Calculations on Sr2PtScO6 (space group Fm-3m) with r2SCAN yield a DOS at EF with SOC of 0.35 per eV per atom.

Calculations on Mn₂Ir₅GeB₂ (space group P4/mbm, tetragonal) with r2SCAN yield a nearest-neighbour bond length d(Ir–B) of 2.16 Å, a nearest-neighbour bond length d(Ir–Ge) of 2.56 Å and a nearest-neighbour bond length d(Mn–B) of 2.64 Å.

Calculations on Fr₂NaAmCl₆ (space group Fm-3m, cubic) with r2SCAN+rVV10 yield a mean Bader charge on francium atoms of 0.89 e, a mean Bader charge on sodium atoms of 0.88 e, a mean Bader charge on americium atoms of 2.00 e and a mean Bader charge on chlorine atoms of -0.78 e.

Calculations on InAl₂As₃ (space group Cc, monoclinic) with r2SCAN+rVV10 yield a hole mass 15° off the ab-plane normal of 0.38 mₑ, a hole effective mass at 15° from the a axis of 0.55 mₑ and a hole mass along the b-axis of 0.76 mₑ.

With r2SCAN+rVV10, we obtain for KCuZrTeS2 (space group Cmcm) a spectral position of the reflectivity minimum of 560 nm and a dip reflectance of 30 %.

With r2SCAN+rVV10, we obtain for C₈H₁₄N₄O₄S₂Zn (space group C2/c, monoclinic) a nearest-neighbour bond length d(N–H) of 1.01 Å, a nearest-neighbour bond length d(C–H) of 1.08 Å, a nearest-neighbour bond length d(C–O) of 1.24 Å, a nearest-neighbour bond length d(C–N) of 1.33 Å, a nearest-neighbour bond length d(C–S) of 1.74 Å and a nearest-neighbour bond length d(Zn–O) of 1.98 Å.

With r2SCAN, we obtain for Pd₇Pt₅ (space group Cm, monoclinic) a heat of formation of 0.0 eV per atom.

Calculations on Ta₃WMo (space group C2/m, monoclinic) with r2SCAN yield a tantalum 5d occupation number per atom of 4.0, a Ta 5d-band center vs. EF (occupied states) of -2.03 eV, a tungsten 5d occupation number per atom of 5.0, a W 5d-band center vs. EF (occupied states) of -2.07 eV, a molybdenum 4d occupation number per atom of 5.4 and a Mo 4d-band center vs. EF (occupied states) of -1.97 eV.

With r2SCAN, we obtain for MgTi₂ (space group Cmcm, orthorhombic) a resistivity–mean free path product along the worst axis of 81.3 ×10⁻¹⁶ Ω m².

Calculations on C₂H₆NO₄RbS₂ (space group P2₁/c, monoclinic) with r2SCAN+rVV10 yield a ΔE(VB1–VB2) of 0.00 eV.

With r2SCAN, we obtain for UMn₂ (space group Fd-3m, cubic) an imaginary dielectric function ε2 (interband only) at 0.5 eV of 71, an imaginary dielectric function ε2 (interband only) at 0.75 eV of 56, an imaginary dielectric function ε2 (interband only) at 1 eV of 61, an imaginary dielectric function ε2 (interband only) at 1.25 eV of 54, an imaginary dielectric function ε2 (interband only) at 1.5 eV of 54 and an imaginary dielectric function ε2 (interband only) at 2 eV of 28.

Calculations on ScNbRh₆ (space group Fm-3m, cubic) with r2SCAN yield a Fermi-level DOS projected onto Sc 3d orbitals (per eV per Sc atom) of 0.17, a Fermi-level DOS projected onto Nb 4d orbitals (per eV per Nb atom) of 0.40 and a Fermi-level DOS projected onto Rh 4d orbitals (per eV per Rh atom) of 0.59.